[B3LYP-D4/C-PCM] first intermediate in the aqueous cleavage of the Si-N bond of SiF3-NH2 (a cluster model of silicon nitride) by HF with H3O⁺, 3 further explicit waters, etchant at 1 mol/L, its parts already together, associative path; at this point: adduct: r(Si–N_leaving) = 1.904 Å
[r2SCAN+rVV10//rev-vdW-DF2] Al(CH3)Cl2 adsorbed on Al-terminated γ-TiAl(110) (remark: the same calculation in rev-vdW-DF2 missed its lab check; the slab's lower magnetic state isn't used): surface binding energy of the adsorbate, Eb (negative if bound) = -1.86 eV, E_form using solid Al and CH₄, HCl and H₂ gases as references = -3.41 eV